DFT results

According to AM05, Ba4Hf2OS11Zr2 (#139) (remark: doubtful) has an orientationally averaged effective hole mass (harmonic average) of 0.603 m0.

According to GGA-PBEsol, MgNa2SSe (#24) (remark: doubtful) has an orientationally averaged effective hole mass (harmonic average) of 3.929 m0.

At the GGA-PBEsol level, Ge2S8SiSn (#5) shows an orientationally averaged effective hole mass (harmonic average) of 0.709 m0 and a ΔH_mix relative to SiGe3S8 (C2) and Sn3SiS8 (C2) of 2.211 meV atom⁻¹.

According to GGA-PBE, AgIO3 (#173) has an orientationally averaged effective hole mass (harmonic average) of 2.775 m0, a modulus of rigidity (Hill average) of 1.52 GPa, a Young's modulus E in the Hill approximation of 4.45 GPa, an elastic constant C11 of 26.52 GPa, an elastic constant C12 of 24.88 GPa and an elastic constant C13 of 12.11 GPa.

According to GGA-PBEsol, YInSc4Ga2N8 (C222) has an orientationally averaged effective hole mass (harmonic average) of 0.331 m0.

According to GGA-PBEsol, InAl2GaAsPSb2 (Cm) has an orientationally averaged effective hole mass (harmonic average) of 0.128 m0, a modulus of rigidity (Hill average) of 32.24 GPa, a Young's modulus E in the Hill approximation of 82.02 GPa, a highest Γ-point phonon frequency of the simulation cell of 359.5 cm-1 and a ΔH_mix relative to InGa3AsPSb2 (Cm) and InAl3AsPSb2 (Cm) of 4.159 meV atom⁻¹.

According to optB88-vdW, a 2D form of Mo2S2Se4W (#8) (2 layers) has an orientationally averaged effective hole mass (harmonic average) of 1.182 m0.

At the GGA-PBE level, Ge2HfN8Si3 (#8) shows an orientationally averaged effective hole mass (harmonic average) of 0.628 m0.

According to GGA-PBEsol, AsPS6Zr (#6) (remark: doubtful) has an orientationally averaged effective hole mass (harmonic average) of 0.882 m0.

At the DFT-LDA level, CdMgO4Zn2 (#38) shows an orientationally averaged effective hole mass (harmonic average) of 0.452 m0.

At the r2SCAN meta-GGA level, Mg2O10SnTi3 (#8) (remark: doubtful) shows an orientationally averaged effective hole mass (harmonic average) of 1.191 m0.

At the DFT-LDA level, Al2GaO6Y (#146) shows an orientationally averaged effective hole mass (harmonic average) of 2.051 m0.